Calculated properties

With harmonic transition-state theory on rev-vdW-DF2, we obtain for CH₃CH₂I* dissociation to C₂H₅* + I* on PF₃/Mo(110) with 3.6 PF₃ species/nm² (1.12 nm² cell) (remark: this method missed its lab check on clean surfaces' barriers; further bonds break past the saddle) a log10(k_f/s⁻¹) at 200 °C of 12.1, a log10(k_f/s⁻¹) at 300 °C of 12.2, a log10(k_f/s⁻¹) at 400 °C of 12.3 and a log₁₀(k_−1/s⁻¹), reverse step, per site with θ = 1 for each reacting adsorbate, T = 300 °C of -5.2.

Calculations on the Fe–H complex (Fe_Ga–Hᵢ) in wurtzite GaN (net spin 5 μB at charge +1 and 4 μB at charge 0, in a metastable form at charge 0) with HISS + one-dimensional multiphonon theory with HSE06 coupling (remark: a lower electronic state was found; from an extrapolated curve; other routes probably dominate; such values missed their lab check badly, and real capture can be far faster) yield an electron trapping cross-section at room temperature, direct multiphonon mechanism, trap charge +1 before capture of 5.6e-20 cm².

With r²SCAN, we obtain for an O atom (bonded to 2 Ga and 1 Zn; 3.73 Å from the defect) at an O vacancy (charge 0; the missing O was bonded to 2 Ga and 1 Zn; nearest metals Ga at 1.5 Å, Ga at 1.7 Å, Zn at 2.5 Å, Ga at 3.5 Å and Ga at 3.8 Å) in a-Ga-Zn-O (cation ratio Ga:Zn = 1:1) (remark: such values missed their lab check; a learned potential made the glass) a nuclear quadrupole coupling constant C_Q of ¹⁷O of 6.52 MHz and an asymmetry parameter η of the electric field gradient tensor of 0.37.

Calculations on the Mg–vacancy complex (Mg_Ga–v_P) in zinc-blende GaP (charge -1, spin 1/2, about Cs symmetry, nucleus: P with 4 Ga at 2.35 to 2.38 Å, 5.85 Å from the atom with the most spin, mean of 2 alike) with r²SCAN on HSE06 geometries yield a Voronoi spin population of the atom of 0.036 electrons.

With r²SCAN molecular dynamics, we obtain for the recoil ejection of Si(CH3) from the surface of α-cristobalite SiO2(101) with 4.9 Si-CH3 per nm² (kick along the outward normal to the group Si(CH3) as a whole, which has 3 Si-O bonds to the surface and whose Si lies 2.42 Å below the highest atom, 1.63 nm² cell at 0 K, one trajectory after a recoil of 27.35 eV, the departing fragment being the kicked atoms with any ligands that hung on them, less any that have broken away) an E_kin,n of the outgoing fragment at 4.89 fs of 24.32 eV, an E_kin,n of the outgoing fragment at 9.84 fs of 18.74 eV, an E_kin,n of the outgoing fragment at 15.82 fs of 13.00 eV, an E_kin,n of the outgoing fragment at 23.05 fs of 9.29 eV, an E_kin,n of the outgoing fragment at 31.38 fs of 6.09 eV and an E_kin,n of the outgoing fragment at 220.41 fs of 0.25 eV.

With r²SCAN-D4/SMD//B3LYP-D4, we obtain for the aqueous reaction H7FO6Si5 (SMILES F[Si]12O[SiH2]O[SiH](O[SiH2]O1)O[SiH2]O2) + H3PO4 → H10FO10PSi5 (SMILES O=P(O)(O)O[Si]1(F)O[SiH2]O[SiH](O[SiH2]O)O[SiH2]O1) (undissociated molecules at 1 mol/L in pure water, no explicit solvent) (remark: checked against only a few measurements) a Gibbs free energy change for the reaction at 25 °C of 12.3 kJ mol⁻¹.

Calculations on an Ir-on-Hf substitution in monoclinic HfO₂ (space group P2₁/c) (charge -2, spin 1/2, about C1 symmetry, nucleus: Hf with 7 O at 2.04 to 2.21 Å, 3.56 Å from the atom with the most spin) with r²SCAN on HSE06 geometries (remark: this charge is never the stable one) yield a Voronoi spin population of the atom of 0.001 electrons.

Calculations on the etch step (*C)3Si• + CH3F(g) → (*C)3SiF + CH3(g) (the dangling bond taking F from CH3F) on H-terminated 4H-SiC(0001) (one H per surface Si atom) (0.98 nm² cell) with transition-state theory on HSE06-D3(BJ)//r²SCAN+rVV10 with a ωB97M-V cluster correction (remark: r2SCAN+rVV10 missed its lab check on barriers; a barrierless path may exist; on the hexagonally stacked one of this polytype's two terraces; semilocal DFT tends to lower or remove radicals' barriers) yield a base-10 logarithm of the reaction rate in s⁻¹ per unoccupied site, starting from the gaseous reactant at 1 Torr and 25 °C of -6.6, a base-10 logarithm of the reaction rate in s⁻¹ per unoccupied site, starting from the gaseous reactant at 1 Torr and 250 °C of -2.1, a base-10 logarithm of the reaction rate in s⁻¹ per unoccupied site, starting from the gaseous reactant at 1 Torr and 600 °C of 0.5 and a decadic logarithm of the barrier-crossing rate constant in s⁻¹ from the adsorbed state at 25 °C of 0.6.

With HSE06 on r²SCAN geometries, we obtain for an H atom (neighbours In at 1.80 Å (which has 5 O); nearest O at 2.74 and 2.76 Å) at interstitial H (charge -1; as H on metal; nearest metals In at 1.8 Å, In at 2.7 Å, Zn at 2.9 Å, In at 2.9 Å and Zn at 3.5 Å) in a-In-Zn-O (cation ratio In:Zn = 1:1) (remark: such values missed their lab check, which had only other elements; a learned potential made the glass; the structure isn't a minimum in HSE06; usually not the lowest form at this charge) a ²H quadrupole coupling C_Q (eQV_zz/h) of 0.050 MHz and an asymmetry parameter η of the electric field gradient tensor of 0.02.

With r²SCAN on HSE06 geometries, we obtain for an oxygen divacancy (v_O–v_O) in theta-Al₂O₃ (charge -1, spin 1/2, on the O site with 3 Al at a mean 1.83 Å and the O site with 3 Al at a mean 1.79 Å, about C1 symmetry, nucleus: O with 3 Al at 1.79 to 1.87 Å, 4.2 Å from the atom with the most spin) a ¹⁷O quadrupole coupling constant of 2.39 MHz and a Voronoi spin population of the atom of 0.023 electrons.

Calculations on an ordered monolayer of the phosphonic acid C6H7O3P (R-PO(OH)2 → RPO3* + H2, R = phenyl) on adsorbate-free Rh(111) surface (4.02 molecules per nm², 2 per cell) with rev-vdW-DF2 (remark: this kind of calculation missed its lab check; such changes were mostly too negative) yield a ΔWF upon coating of -1.25 eV.

With r²SCAN, we obtain for an ordered alloy with In substituting for 1 of 16 W atoms in W (space group Im-3m) (neutral W15In cell of symmetry Pm-3m, in tension along [100], other stresses relaxed) a strain perpendicular to both the pulling direction and [010] at 1% axial extension of -0.3 %, a strain perpendicular to both the pulling direction and [010] at 2.5% axial extension of -0.7 %, a strain perpendicular to both the pulling direction and [010] at 5% axial extension of -1.4 %, a strain perpendicular to both the pulling direction and [010] at 7.5% axial extension of -2.2 %, a strain perpendicular to both the pulling direction and [010] at 10% axial extension of -3.0 % and a strain perpendicular to both the pulling direction and [010] at 12.5% axial extension of -3.9 %.

With optB86b-vdW on r²SCAN geometries, we obtain for a Si-on-Mo substitution in cubic Mo₃Al (space group Pm-3n) (rich limits set by the pure elements or spontaneous vacancies, ignoring other compounds) (remark: not checked against measurements) a solution energy of Si under Mo-rich conditions, relative to bulk Si of 1.05 eV and a solution energy of Si under Al-rich conditions, relative to bulk Si of 0.74 eV.

Calculations on the (30-34)[1-210] symmetric tilt grain boundary of hcp Hf with r²SCAN + Landauer transport (remark: this method missed its lab check; may not be converged) yield a resistance–area product (RA) of 2.94 fΩ m², a mean electron reflection probability of 61.0 % and a G/A (Landauer) of 0.2078 ×10¹⁵ S/m².

With PBEsol on rescaled r²SCAN geometries, we obtain for argon trapped by the iridium vacancy in orthorhombic IrSi (space group Pnma) (Ar next to 1 Ir and 5 Si, host Si displaced off the lattice sites, including the vacancy's formation, Ar taken from Ar gas, removed Ir referred to the pure element) (remark: not checked against measurements) a solution energy without ZPE correction of 7.36 eV and a solution energy E_sol with r²SCAN ZPE of 7.40 eV.

Calculations on an Os-on-Al substitution in wurtzite AlN (space group P6₃mc) (charge -1, spin 1, about C3v symmetry, nucleus: Al with 4 N at 1.82 to 1.90 Å, 3.14 Å from the atom with the most spin, mean of 6 alike) with HSE06 (remark: the isotropic part lacks core polarization) yield a principal ²⁷Al hyperfine coupling of smallest magnitude of 7.55 MHz, an aluminum-27 A-tensor principal value ranked second by magnitude of 9.32 MHz and a largest-magnitude principal value of the ²⁷Al hyperfine tensor of 10.1 MHz.